CN-covered N-terminated ε-TaN(10-11) surface, slab cell with a surface area of 1.12 nm² / optB88-vdW//rev-vdW-DF2 (remark: not checked against measurements; the surface itself rearranges; a forced packing, past saturation) / average formation energy per adsorbate at a coverage of 12.5 nm⁻², relative to gas-phase CH4, NH3 and H2: 2.67 eV
an adlayer of C2H5 on Rh(111), 1.01 nm² cell / r²SCAN+rVV10//rev-vdW-DF2 (remark: a forced packing, past saturation; the slab's lower magnetic state isn't used) / adsorbate formation energy averaged over the layer, 9.9 nm⁻², with chemical potentials set by CH4(g) and H2(g): 2.09 eV
layer of adsorbed SiCl on silicon-terminated TiSi2 (111) with the C54 structure (Strukturbericht), slab cell with a surface area of 1.36 nm² / RPBE//rev-vdW-DF2 (remark: not checked against measurements; the surface itself rearranges) / average formation energy per adsorbate at a coverage of 2.9 nm⁻², relative to gas-phase SiH4, HCl and H2: -0.74 eV / average formation energy per adsorbate at a coverage of 4.4 nm⁻², relative to gas-phase SiH4, HCl and H2: -0.70 eV / average formation energy per adsorbate at a coverage of 8.8 nm⁻², relative to gas-phase SiH4, HCl and H2: -0.49 eV / average formation energy per adsorbate at a coverage of 10.3 nm⁻², relative to gas-phase SiH4, HCl and H2: -0.30 eV
layer of adsorbed cyclopentadienyl (Cp) on the Si-terminated (111) surface of CoSi2, slab cell with a surface area of 1.49 nm² / rev-vdW-DF2 (remark: not checked against measurements; the thin slab's top layer has slid) / adsorbate formation energy averaged over the layer, 3.4 nm⁻², with chemical potentials set by CH4(g) and H2(g): 5.57 eV
layer of Cl adatoms on the (321) surface of Mo, slab cell with a surface area of 1.11 nm² / rev-vdW-DF2 / integral formation energy per adsorbate at 12.6 nm⁻², referred to gaseous Cl2: -2.35 eV / integral formation energy per adsorbate at 13.5 nm⁻², referred to gaseous Cl2: -2.22 eV
adlayer of EtCp on Ni/Si-terminated NiSi(010) (axes b < a < c), slab cell with a surface area of 1.73 nm² / rev-vdW-DF2 (remark: not checked against measurements) / adsorbate formation energy averaged over the layer, 0.6 nm⁻², with chemical potentials set by CH4(g) and H2(g): 5.16 eV / adsorbate formation energy averaged over the layer, 1.2 nm⁻², with chemical potentials set by CH4(g) and H2(g): 5.30 eV / adsorbate formation energy averaged over the layer, 1.7 nm⁻², with chemical potentials set by CH4(g) and H2(g): 5.40 eV / adsorbate formation energy averaged over the layer, 2.3 nm⁻², with chemical potentials set by CH4(g) and H2(g): 5.56 eV / adsorbate formation energy averaged over the layer, 2.9 nm⁻², with chemical potentials set by CH4(g) and H2(g): 5.80 eV / adsorbate formation energy averaged over the layer, 3.5 nm⁻², with chemical potentials set by CH4(g) and H2(g): 5.96 eV
CN overlayer on tetragonal MoSi2(112) with Si termination, slab cell with a surface area of 1.24 nm² / optB88-vdW//rev-vdW-DF2 (remark: not checked against measurements; the surface itself rearranges; lies above a mixture of thinner and denser layers in rev-vdW-DF2; may be far too high, as forms that rebuild the surface were set aside) / average formation energy per adsorbate at a coverage of 12.9 nm⁻², relative to gas-phase CH4, NH3 and H2: 2.72 eV
an adlayer of CH3C on Ru(10-11), 0.93 nm² cell / rev-vdW-DF2 / adsorbate formation energy averaged over the layer, 8.6 nm⁻², with chemical potentials set by CH4(g) and H2(g): 0.85 eV / adsorbate formation energy averaged over the layer, 9.7 nm⁻², with chemical potentials set by CH4(g) and H2(g): 1.04 eV / adsorbate formation energy averaged over the layer, 10.8 nm⁻², with chemical potentials set by CH4(g) and H2(g): 1.22 eV
NH2 adsorbed on Ir(111), slab cell with a surface area of 1.03 nm² / optB88-vdW//rev-vdW-DF2 (remark: lies above a mixture of thinner and denser layers in rev-vdW-DF2) / adsorbate formation energy averaged over the layer, 12.6 nm⁻², with chemical potentials set by NH3(g) and H2(g): 0.11 eV / adsorbate formation energy averaged over the layer, 13.6 nm⁻², with chemical potentials set by NH3(g) and H2(g): 0.22 eV
an adlayer of ScCp on Sc/Si-terminated ScSi(010) (axes c < a < b), 1.16 nm² cell / rev-vdW-DF2 (remark: not checked against measurements; at best metastable in rev-vdW-DF2) / E_f per adsorbate at 5.2 nm⁻² (average, referenced to Sc(s), CH4(g) and H2(g)): 4.19 eV
an adlayer of atomic Nb on Si-terminated NbSi2(10-12), 1.53 nm² cell / rev-vdW-DF2 (remark: not checked against measurements; the surface itself rearranges; lies above a mixture of thinner and denser layers in rev-vdW-DF2; may be far too high, as forms that rebuild the surface were set aside) / average formation energy per adsorbate with respect to solid Nb, 3.9 adsorbates/nm²: 0.26 eV / average formation energy per adsorbate with respect to solid Nb, 9.1 adsorbates/nm²: 0.31 eV / average formation energy per adsorbate with respect to solid Nb, 10.4 adsorbates/nm²: 0.33 eV / average formation energy per adsorbate with respect to solid Nb, 14.3 adsorbates/nm²: 0.30 eV
P-covered RhAl(110) surface with Al/Rh termination (atomic P adlayer), slab cell with a surface area of 1.01 nm² / optB88-vdW//rev-vdW-DF2 (remark: not checked against measurements) / adsorbate formation energy averaged over the layer, 1.0 nm⁻², with chemical potentials set by PH3(g) and H2(g): -0.85 eV / adsorbate formation energy averaged over the layer, 4.0 nm⁻², with chemical potentials set by PH3(g) and H2(g): -0.88 eV / adsorbate formation energy averaged over the layer, 5.9 nm⁻², with chemical potentials set by PH3(g) and H2(g): -0.80 eV / adsorbate formation energy averaged over the layer, 7.9 nm⁻², with chemical potentials set by PH3(g) and H2(g): -0.79 eV / adsorbate formation energy averaged over the layer, 9.9 nm⁻², with chemical potentials set by PH3(g) and H2(g): -0.70 eV / adsorbate formation energy averaged over the layer, 11.9 nm⁻², with chemical potentials set by PH3(g) and H2(g): -0.65 eV
adlayer of SiH on the Si termination of MnP-type RhSi(011) in the b < a < c setting, slab cell with a surface area of 1.58 nm² / r²SCAN+rVV10//rev-vdW-DF2 (remark: not checked against measurements; at best metastable in rev-vdW-DF2) / adsorbate formation energy averaged over the layer, 13.9 nm⁻², with chemical potentials set by SiH4(g) and H2(g): -0.27 eV
an adlayer of TiCp on Al-terminated Al3Ti(110), 1.87 nm² cell / r²SCAN+rVV10//rev-vdW-DF2 (remark: not checked against measurements; may include the slab's own magnetism) / E_f per adsorbate at 1.1 nm⁻² (average, referenced to Ti(s), CH4(g) and H2(g)): 4.36 eV / E_f per adsorbate at 2.1 nm⁻² (average, referenced to Ti(s), CH4(g) and H2(g)): 4.37 eV / E_f per adsorbate at 2.7 nm⁻² (average, referenced to Ti(s), CH4(g) and H2(g)): 4.45 eV / E_f per adsorbate at 3.2 nm⁻² (average, referenced to Ti(s), CH4(g) and H2(g)): 4.52 eV
adlayer of dmap on Al/Ni-terminated NiAl(110), 1.64 nm² cell, dmap: 1-dimethylamino-2-propoxide / optB88-vdW//rev-vdW-DF2 (remark: not checked against measurements) / integral formation energy per adsorbate at 0.6 nm⁻² coverage, vs. CH4(g), H2O(g), NH3(g) and H2(g): 2.67 eV / integral formation energy per adsorbate at 1.2 nm⁻² coverage, vs. CH4(g), H2O(g), NH3(g) and H2(g): 2.85 eV / integral formation energy per adsorbate at 1.8 nm⁻² coverage, vs. CH4(g), H2O(g), NH3(g) and H2(g): 2.86 eV / integral formation energy per adsorbate at 2.4 nm⁻² coverage, vs. CH4(g), H2O(g), NH3(g) and H2(g): 3.05 eV / integral formation energy per adsorbate at 3.0 nm⁻² coverage, vs. CH4(g), H2O(g), NH3(g) and H2(g): 3.19 eV / integral formation energy per adsorbate at 4.3 nm⁻² coverage, vs. CH4(g), H2O(g), NH3(g) and H2(g): 3.43 eV
I-covered HfN(100) surface with Hf/N termination (atomic I adlayer), slab cell with a surface area of 1.03 nm² / r²SCAN+rVV10//rev-vdW-DF2 (remark: not checked against measurements; the program warned about an electronic state) / integral formation energy per adsorbate at 7.8 nm⁻², referred to gaseous I2: -2.34 eV